the cyclo-C(CHC)CCCHCH adsorption structure on Ru(0001) was studied in rev-vdW-DF2, where its nearest-neighbour C_ads–Ru_surf distance equals 2.00 Å and its longest C–C bond in the adsorbed species equals 1.48 Å.